Si₃As₄ in I4̄3d, cubic; WC (remark: doubtful: it includes the strain energy of another functional's geometry); E_form: 0.15 eV per atom
ordered NaBiTe₁.₅Se₀.₅ in Imm2, orthorhombic; SCAN (remark: doubtful: it includes the strain energy of another functional's geometry); E_form: -0.55 eV per atom
In4Al2N3As3 in Pmm2; PBEsol; E_form: -0.15 eV per atom
ordered Sn₁.₅Ge₀.₅SiN₄ in Pm, monoclinic; MACE-MPA-0 (machine-learned potential); E_form: -0.24 eV per atom
ZnGeN₂ in P3m1, trigonal; r2SCAN (remark: doubtful: it includes the strain energy of another functional's geometry); E_form: -0.15 eV per atom
NaOH in Pbcm, orthorhombic; PBEsol; E_form: -1.37 eV per atom; vs lab value: NaOH (α, Cmcm): formation enthalpy -426.6 kJ/mol (298 K)
indium sulfide InS in I4/mcm, tetragonal; rSCAN (remark: doubtful: it includes the strain energy of another functional's geometry); E_form: -0.56 eV per atom; vs lab value: InS (Pnnm): formation enthalpy -138.1 kJ/mol (298.15 K)
Pt3Cu in Pmmm; AM05; E_form: -0.05 eV per atom
GeC₃O₈ in C2, monoclinic; r2SCAN; E_form: -1.13 eV per atom
Bi2SbTe3 in P3m1; PBE+D3(BJ); E_form: -0.17 eV per atom
GeSc₂Te₄ in Cccm, orthorhombic; PW91 (remark: doubtful: it includes the strain energy of another functional's geometry); E_form: -0.80 eV per atom
SnSi₂Ge₃ in I4̄m2, tetragonal; AM05; E_form: 0.06 eV per atom
zirconium oxide Zr₃O in R3̄c, rhombohedral; MACE-MPA-0 (machine-learned potential); E_form: -1.45 eV per atom
defect chalcopyrite CdAl₂S₄; PBE; E_form: -0.97 eV per atom
barium gold selenide BaAu₂Se₂ in I4/mmm, tetragonal; WC; E_form: -0.74 eV per atom
beryllium bismuth iodide Be₂BiI in P3m1, trigonal; LDA; E_form: 0.15 eV per atom